Compound; Space group; Method; Result
Pd4Pt3Ag2; C2/m; r2SCAN; "⟨V_Bader⟩(Pd) 14.7 Å³; ⟨V_Bader⟩(Pt) 17.2 Å³; ⟨V_Bader⟩(Ag) 14.4 Å³"
NaSn2; C2/m; r2SCAN; "⟨V_Bader⟩(Na) 11.2 Å³; ⟨V_Bader⟩(Sn) 38.7 Å³"
Al2Zn3Sr; Cmcm, orthorhombic; r2SCAN; "⟨V_Bader⟩(Sr) 20.1 Å³; ⟨V_Bader⟩(Zn) 22.7 Å³; ⟨V_Bader⟩(Al) 14.5 Å³"
Ba3Pd6Al2; Im-3m; r2SCAN; "⟨V_Bader⟩(Ba) 26.9 Å³; ⟨V_Bader⟩(Pd) 23.0 Å³; ⟨V_Bader⟩(Al) 13.3 Å³"
Ni2MnGe3; Cmmm, orthorhombic; r2SCAN; "⟨V_Bader⟩(Mn) 10.9 Å³; ⟨V_Bader⟩(Ni) 11.7 Å³; ⟨V_Bader⟩(Ge) 17.8 Å³"
Pd2Y7Te2; Imm2, orthorhombic; r2SCAN; "⟨V_Bader⟩(Y) 20.7 Å³; ⟨V_Bader⟩(Pd) 39.2 Å³; ⟨V_Bader⟩(Te) 40.5 Å³"
Zn3La7; C2/m, monoclinic; r2SCAN; "⟨V_Bader⟩(La) 30.1 Å³; ⟨V_Bader⟩(Zn) 31.1 Å³"
Ba2Zn4SnSi3; P-4m2; r2SCAN; "⟨V_Bader⟩(Ba) 25.2 Å³; ⟨V_Bader⟩(Zn) 17.0 Å³; ⟨V_Bader⟩(Sn) 26.3 Å³; ⟨V_Bader⟩(Si) 24.2 Å³"
Y2AsSe; P4/mmm, tetragonal; r2SCAN; "⟨V_Bader⟩(Y) 15.8 Å³; ⟨V_Bader⟩(As) 33.9 Å³; ⟨V_Bader⟩(Se) 31.4 Å³"
AlScY2; P4/mmm, tetragonal; r2SCAN; "⟨V_Bader⟩(Y) 21.5 Å³; ⟨V_Bader⟩(Sc) 20.8 Å³; ⟨V_Bader⟩(Al) 39.2 Å³"
O3-sodium chromite; R-3m, rhombohedral; r2SCAN+U; "⟨V_Bader⟩(Na) 7.4 Å³; ⟨V_Bader⟩(Cr) 7.8 Å³; ⟨V_Bader⟩(O) 12.7 Å³"
NpNi2Na2Te4; C2/m, monoclinic; r2SCAN+rVV10; "⟨V_Bader⟩(Na) 10.5 Å³; ⟨V_Bader⟩(Ni) 14.9 Å³; ⟨V_Bader⟩(Np) 22.0 Å³; ⟨V_Bader⟩(Te) 41.2 Å³"
AuAgLi2I4; I-42m, tetragonal; r2SCAN+rVV10; "⟨V_Bader⟩(Li) 4.1 Å³; ⟨V_Bader⟩(Ag) 25.5 Å³; ⟨V_Bader⟩(Au) 29.9 Å³; ⟨V_Bader⟩(I) 49.5 Å³"
Ni14Y3Ca; R3m, rhombohedral; r2SCAN; "⟨V_Bader⟩(Ca) 11.9 Å³; ⟨V_Bader⟩(Y) 14.3 Å³; ⟨V_Bader⟩(Ni) 13.8 Å³"
AmTlS2; R-3m, rhombohedral; r2SCAN+rVV10; "⟨V_Bader⟩(Tl) 30.1 Å³; ⟨V_Bader⟩(Am) 20.2 Å³; ⟨V_Bader⟩(S) 28.2 Å³"
SnAgNa2Br5; Cmc2_1, orthorhombic; r2SCAN+rVV10; "⟨V_Bader⟩(Na) 10.9 Å³; ⟨V_Bader⟩(Ag) 23.1 Å³; ⟨V_Bader⟩(Sn) 22.7 Å³; ⟨V_Bader⟩(Br) 39.1 Å³"
K3SeO4F; I4/mcm, tetragonal; r2SCAN; "⟨V_Bader⟩(K) 19.0 Å³; ⟨V_Bader⟩(Se) 8.2 Å³; ⟨V_Bader⟩(O) 17.1 Å³; ⟨V_Bader⟩(F) 17.6 Å³"
AuNiAgO4; Imma, orthorhombic; r2SCAN+U; "⟨V_Bader⟩(Ag) 18.9 Å³; ⟨V_Bader⟩(Ni) 9.1 Å³; ⟨V_Bader⟩(Au) 13.3 Å³; ⟨V_Bader⟩(O) 11.4 Å³"
uranium diarsenide; P4/nmm, tetragonal; r2SCAN; "⟨V_Bader⟩(U) 19.9 Å³; ⟨V_Bader⟩(As) 22.9 Å³"
Ga3Pd4La2; Cmce, orthorhombic; r2SCAN; "⟨V_Bader⟩(La) 21.2 Å³; ⟨V_Bader⟩(Pd) 20.7 Å³; ⟨V_Bader⟩(Ga) 15.9 Å³"
InSr2LiBr6; R3, rhombohedral; r2SCAN+rVV10; "⟨V_Bader⟩(Li) 4.1 Å³; ⟨V_Bader⟩(Sr) 19.8 Å³; ⟨V_Bader⟩(In) 31.3 Å³; ⟨V_Bader⟩(Br) 43.1 Å³"
ordered Ba0.75Ca0.25Zn2; P3m1, trigonal; r2SCAN; "⟨V_Bader⟩(Ba) 27.4 Å³; ⟨V_Bader⟩(Ca) 16.6 Å³; ⟨V_Bader⟩(Zn) 23.2 Å³"
La14ScIn; P4/mmm; r2SCAN; "⟨V_Bader⟩(La) 35.1 Å³; ⟨V_Bader⟩(Sc) 27.3 Å³; ⟨V_Bader⟩(In) 41.3 Å³"
CaNi5Sn3; Cmcm; r2SCAN; "⟨V_Bader⟩(Ca) 14.4 Å³; ⟨V_Bader⟩(Ni) 14.4 Å³; ⟨V_Bader⟩(Sn) 22.6 Å³"